Computed values

Al(CH3CH(CH3)O)Cl adsorbed on Al-terminated γ-TiAl(110); rev-vdW-DF2 (remark: this method missed its lab check); ΔEf (vs. Al(s), CH4(g), H2O(g), HCl(g), H2(g)) -1.69 eV
SiH2 adsorbed on the Mo (321) facet; rev-vdW-DF2 (remark: this method missed its lab check; some starts fell apart, so it may be short-lived); formation energy (reference species: SiH4(g), H2(g)) -2.13 eV
CF adsorbed on Ir(211); optB88-vdW//rev-vdW-DF2 (remark: the same calculation in rev-vdW-DF2 missed its lab check); energy of formation from CH4(g), HF(g) and H2(g) 1.11 eV
N_O in a-InGaZnO4, at an O site originally bonded to Ga at 1.81 Å, Zn at 2.00 Å, In at 2.10 Å, Fermi level at the conduction band minimum, against ½N2 and ½O2; HSE06 (relaxed in HSE06) (remark: a learned potential made the glass; not checked against measurements, and a related check on crystals missed; one site in one model); ΔEf (charge +1) 5.56 eV; ΔEf (charge 0) 4.84 eV; ΔEf (charge -1) 4.04 eV
F on O's site in amorphous In-Ga-Zn oxide (In:Ga:Zn = 1:2:1), at an O site originally bonded to Ga at 1.83 Å, Zn at 1.91 Å, Ga at 1.97 Å, Fermi level at the conduction band minimum, against ½F2 and ½O2; DFT-r2SCAN (remark: a learned potential made the glass; not checked against measurements; one site in one model; may include the glass's own relaxation; the ion has left its site, so it's more like an interstitial near a neutral vacancy); ΔEf (charge -1) 0.48 eV
ring-C6 adsorbed on Al/Ni-terminated NiAl(110), ring-C6: a ring of bare carbon atoms; rev-vdW-DF2 (remark: this method missed its lab check); formation energy (reference species: CH4(g), H2(g)) 12.86 eV
N2_i molecule in a-In-Ga-Zn-O at an In:Ga:Zn atomic ratio of 2:1:1, mean over sites beside voids, Fermi level at the conduction band minimum, against N2 gas; DFT-HSE06 (remark: a learned potential made the glass; not checked against measurements; without dispersion); ΔEf (charge 0) 1.29 eV
a Si vacancy near the interface of pseudomorphic Si0.5Ge0.5 on Si(001), 0.7 Å into the Si from interface 1, at a site bonded to 1 Ge + 3 Si, Fermi level at the VBM of Si0.5Ge0.5, against Si; HISS (remark: one site in one model; not checked against measurements); ΔEf, charge state +2 4.90 eV; ΔEf, charge state +1 4.54 eV
oxygen interstitial near the heterointerface of an amorphous SiO2 film on amorphous InGaZnO4, 3.0 Å into the amorphous InGaZnO4 from interface 2, bonded to 1 In + 1 O at charge +1, bonded to 3 In at charge -2, Fermi level at the VBM of amorphous InGaZnO4, against O2 molecules; DFT-r2SCAN (remark: one site in one model; not converged with the cell's size; its depth differs with its charge; not checked against measurements); ΔEf, charge state -2 2.93 eV
adsorbed CH2CNCH2 on Al/Rh-terminated RhAl(110); r2SCAN+rVV10//rev-vdW-DF2 (remark: the same calculation in rev-vdW-DF2 missed its lab check); energy of formation from CH4(g), NH3(g) and H2(g) 4.17 eV
O at an interstitial site in amorphous In-Ga-Zn oxide (In:Ga:Zn = 4:2:3 at. ratio), at a site where it rests at charge 0 as a peroxide ion, with O bonded to Ga at 1.96 Å, In at 2.19 Å, and O bonded to In at 2.09 Å, Zn at 2.19 Å, In at 2.64 Å, Fermi level at the conduction band minimum, against ½O2; HISS (remark: a learned potential made the glass; not checked against measurements, and a related check on crystals missed; a single hole may be bound too weakly; one site in one model; includes a lasting rearrangement of the glass); ΔEf (charge -1) -0.05 eV
Cu(CF3C(O)CC(CF3)O) adsorbed on Cu(111); optB88-vdW//rev-vdW-DF2 (remark: the same calculation in rev-vdW-DF2 missed its lab check); ΔEf (vs. Cu(s), H2O(g), CH4(g), HF(g), H2(g)) 10.17 eV
SiOC(CH3)(CHC(CH3)(O)) surface species on Si-terminated CoSi2(111); r2SCAN+rVV10//rev-vdW-DF2 (remark: the same calculation in rev-vdW-DF2 missed its lab check); E_form using CH4, H2O, SiH4 and H2 gases as references 4.15 eV
CCCHCHC(C)CC adsorbed on the Ru (10-15) facet; r2SCAN+rVV10//rev-vdW-DF2 (remark: the same calculation in rev-vdW-DF2 missed its lab check); formation energy (reference species: CH4(g), H2(g)) 9.31 eV
SiI3* on Si-terminated C54-TiSi2(111); optB88-vdW//rev-vdW-DF2 (remark: the same calculation in rev-vdW-DF2 missed its lab check); energy of formation from HI(g), SiH4(g) and H2(g) -3.49 eV
adsorbed CH3N(CH3)NH on Hf/N-terminated HfN(100); r2SCAN+rVV10//rev-vdW-DF2 (remark: the same calculation in rev-vdW-DF2 missed its lab check; the program warned about an electronic state); energy of formation from CH4(g), NH3(g) and H2(g) 1.55 eV